Calculated properties

compound & space group & case & method & result \\
\hline
orthorhombic Hf6CdAg5 & Cmm2 & - & r2SCAN+rVV10 & ΔE_f -0.1 eV/atom \\
orthorhombic TaNb4Mo & Cmmm & under uniaxial strain of +2% in the [100] direction & PBEsol & density of states within about 0.2 eV of the Fermi energy 1.202 states/eV per atom; strain energy E_s 4.479 meV per atom; uniaxial stress (tension positive) 4.112 GPa \\